First-principles data

We ran transition-state theory on HSE06-D3(BJ)//r2SCAN+rVV10 on the reaction O-Mg(C5H5)* + H2 → O-MgH* + CpH (co-reactant's ligand exchange; following O-H* + MgCp2 → O-Mg(C5H5)* + CpH; the grafted Mg is bonded to one O and one OH of the surface) on α-cristobalite SiO2(101) with a single-silanol density of 4.9 nm⁻² (computational cell spanning 1.63 nm^2) (remark: r2SCAN+rVV10 missed its lab check on barriers; the products lie above the transition state) and found that its log10(r/s⁻¹) per free site from the gas at 1 Torr and 100 °C is -11.0, its log10(r/s⁻¹) per free site from the gas at 1 Torr and 200 °C is -7.9, its log10(r/s⁻¹) per free site from the gas at 1 Torr and 300 °C is -5.9 and its log10(r/s⁻¹) per free site from the gas at 1 Torr and 400 °C is -4.5.

When La on Hf's site next to Sc on Hf's site in monoclinic HfO2 [P21/c] (charge -1, spin 1/2, about C1 symmetry, nucleus: O with 1 O at 2.11 Å, 3 Hf at 2.16 to 2.18 Å and 1 Sc at 2.63 Å, 2.11 Å from the atom with the most spin) is calculated with DD-PBE0 on HSE06 geometries (remark: this charge is never the stable one), the ¹⁷O hyperfine coupling (A_xx + A_yy + A_zz)/3 is -76.3 MHz, the ¹⁷O anisotropic hfi parameter (A∥ − a)/2 is -74.6 MHz, the nuclear quadrupole coupling constant of ¹⁷O is -6.76 MHz and the site spin magnetisation (Voronoi-cell integration) is 0.456 electrons.